DFT results

According to DFT (r2SCAN), a N–Si defect pair (N_i–Si_Hf) in monoclinic hafnium oxide in P21/c (charge -1, on the O site with 4 Hf at 2.14 to 2.25 Å) (remark: such values missed their lab check) has an initial-state O 1s binding-energy shift from the perfect crystal (one atom 3.6 Å from the defect's centre) of -0.27 eV, an initial-state O 1s binding-energy shift from the perfect crystal (one atom 3.7 Å from the defect's centre, the lower in value of 2 sorts there) of -0.41 eV and an initial-state O 1s binding-energy shift from the perfect crystal (one atom 3.7 Å from the defect's centre, the higher in value of 2 sorts there) of -0.14 eV.
According to DFT (r2SCAN), a C–B defect pair (C_O–B_Si) in α-quartz silica (charge +1) (remark: such values missed their lab check) has an initial-state O 1s binding-energy shift from the perfect crystal (one atom 1.9 Å from the defect's centre) of 3.92 eV, an initial-state O 1s binding-energy shift from the perfect crystal (one atom 2.0 Å from the defect's centre) of 1.45 eV, an initial-state O 1s binding-energy shift from the perfect crystal (one atom 2.1 Å from the defect's centre) of 1.64 eV, an initial-state Si 2p binding-energy shift from the perfect crystal (one atom 2.1 Å from the defect's centre) of 1.09 eV, an initial-state O 1s binding-energy shift from the perfect crystal (one atom 2.7 Å from the defect's centre) of 1.12 eV and an initial-state O 1s binding-energy shift from the perfect crystal (one atom 3.1 Å from the defect's centre) of 1.01 eV.